We ran HSE06 on r2SCAN geometries on the intrinsic stacking fault on (111) in SiC (F-43m) (under 2% compressive biaxial strain in the plane, repeated every 51 Å) (remark: not checked against measurements) and found that its theoretical reference band gap, defect-free bulk is 2.103 eV.